When the gas-phase electron-impact dissociative ionization AlCl2(OSiH3) + e⁻ → Cl⁺ + AlCl(OSiH3) + 2e⁻ is calculated with CCSD(T)//ωB97X-D3(BJ) (remark: not checked against measurements), the thermodynamic threshold (T = 0 K) is 17.92 eV.
When Si(nPr)Cl3 adsorbed on 4H-SiC(0001), with one OH on each top Si atom (undissociated, 1.02 molecules/nm²) is calculated with ωB97M-V//r2SCAN+rVV10 (remark: not checked against measurements; an idealized termination), the E_slab+ads − E_slab − E_ads,free is -0.61 eV.
When the reaction Ru(tmm)(CO)2* + H2 → RuH(CO)2(tmm·H)* (and then RuC6H8O2 leaves to the gas) on AlN(0001), with NH2 on three in four of the top Al atoms and NH3 on the rest, carrying the product of Ru(tmm)(CO)3 → Ru(tmm)(CO)2* + CO (1.00 nm² supercell, gas pressure 10 Pa) is calculated with transition-state theory on r2SCAN+rVV10 (remark: not checked against measurements; an upper limit; the polar slab has an unscreened field; the precursor's own reaction is doubtful; the saddle may be that of another motion), the log10 of the site-normalised net rate (s⁻¹) at 150 °C, parallel reactions not considered is -5.8, the log10 of the site-normalised net rate (s⁻¹) at 250 °C, parallel reactions not considered is -3.9, the log10 of the site-normalised net rate (s⁻¹) at 350 °C, parallel reactions not considered is -2.6 and the log10 of the site-normalised net rate (s⁻¹) at 450 °C, parallel reactions not considered is -1.7.
We ran transition-state theory on optB88-vdW//r2SCAN+rVV10 on the reaction C3H9OSi* + H* → C3H10OSi at a full inhibitor layer of (dimethylamino)trimethylsilane (bound by SiMe3(NMe2) + H* → SiC3H9* + C2H7N; 2.5 per nm²) on a-HfO2 (6.7 OH/nm²) (supercell area of 1.19 nm²) (remark: r2SCAN+rVV10 missed its lab check on layers' densities and losses; one patch of a glass that a learned potential made) and found that its log10 of the site-normalised net rate (s⁻¹) at 150 °C, parallel reactions not considered is -7.4, its log10 of the site-normalised net rate (s⁻¹) at 250 °C, parallel reactions not considered is -2.5, its log10 of the site-normalised net rate (s⁻¹) at 350 °C, parallel reactions not considered is 0.8 and its log10 of the site-normalised net rate (s⁻¹) at 450 °C, parallel reactions not considered is 3.1.
When a Ga atom (bonded to 4 O and 1 H; to 5 O without the defect; 1.89 Å from the defect) at an O vacancy holding one H (charge -1; as H on metal; the missing O was bonded to 1 In and 2 Ga; nearest metals Ga at 1.8 Å, Ga at 2.0 Å, Ga at 2.8 Å, In at 3.0 Å and Zn at 3.3 Å) in amorphous In-Ga-Zn oxide (In:Ga:Zn = 1:3:2) is calculated with r2SCAN (remark: not checked against measurements; a learned potential made the glass; metals trap two of the electrons, and in HSE06 such forms are almost never as stable as charge +1; includes a lasting rearrangement of the glass; without the cell's charged background, about 0.2 eV higher per unit of positive charge; with the core hole its sign may differ), the initial-state ΔBE(Ga 1s) vs. the Ga mean in the defect-free film is 0.26 eV and the initial-state gallium 1s core-electron binding energy minus that of the same atom without the defect is 0.24 eV.
When the gas-phase ion-pair process e⁻ + PCl2(NCO) → PCl2⁺ + NCO⁻ + e⁻ is calculated with CCSD(T)//ωB97X-D3(BJ) (remark: not checked against measurements), the thermodynamic threshold (T = 0 K) is 8.58 eV.
We ran rev-vdW-DF2 on an ordered monolayer of the thiol C8H18S (R-SH → RS* + ½ H2, R = octyl) on clean ruthenium (0001) surface (coverage 4.54 molecules nm⁻², 2 per surface cell) (remark: this kind of calculation missed its lab check; such tilts were far too large) and found that its avg. tail tilt vs. surface normal is 37 degrees.
When the reaction Co(acac)2(g) + 2 SiH4(g) → CoSi2(s) + 2 CH2CCHCCH(g) + 3 H2(g) + 4 H2O(g) (acac: acetylacetonate) is calculated with r2SCAN+rVV10//rev-vdW-DF2 (remark: this method missed its lab check, putting depositions too far uphill), the reaction energy without zero-point or thermal corrections is 6.67 eV, the ΔrG at 200 °C, pi = 1 bar for every gas is 1.89 eV, the ΔrG at 300 °C, pi = 1 bar for every gas is 0.97 eV and the ΔrG at 400 °C, pi = 1 bar for every gas is 0.04 eV.
We ran r2SCAN-D4//ωB97X-D3(BJ) on the gas-phase dissociative ionization e⁻ + BCl3(NHMe2) → BCl2(NHMe2)⁺ + Cl + 2 e⁻ (remark: not checked against measurements) and found that its thermodynamic threshold (T = 0 K) is 10.16 eV.
We ran PBEsol ΔSCF on r2SCAN+rVV10 geometries on a C atom (in C7H9Ru; bonded to 3 H and C) of the adsorbed product of the step O-H* + Ru(EtCp)2 → O-Ru(EtCp)* + EtCpH on hydroxylated α-Al2O3(0001), with 15.3 bridging OH per nm² (coverage 0.73 per nm²) (remark: not checked against measurements; the product may have lower forms) and found that its core-level C 1s binding-energy shift (relative to C bonded to 3 H and C in gaseous Ru(EtCp)2) is -1.11 eV.
We ran PBEsol on the band of the antisymmetric stretch of H bonded to two Si (one mode per cell) at the reacting site after the step Si2H5* → SiH* + SiH4(g) (at two bonded surface atoms (Si-Si2H5 and Si-H)) on otherwise H-covered Si(110) (1.3 nm² cell) (remark: not checked against measurements; the product may have lower forms; rough, from few k-points) and found that its IR intensity per cell summed over both in-plane directions is 470 km/mol.
We ran r2SCAN on an O atom (bonded to 3 Ga; to 3 Ga and 1 Zn without the defect; 3.04 Å from the defect) at an O vacancy holding one H (charge +1; as H on metal; the missing O was bonded to 1 In and 2 Ga; nearest metals Ga at 1.9 Å, In at 2.5 Å, Ga at 2.9 Å, Ga at 2.9 Å and Ga at 3.3 Å) in amorphous phase of In-Ga-Zn-O with 1:4:1 cation stoichiometry (remark: such values missed their lab check; a learned potential made the glass) and found that its C_Q(¹⁷O) is 4.78 MHz and its ηQ is 0.60.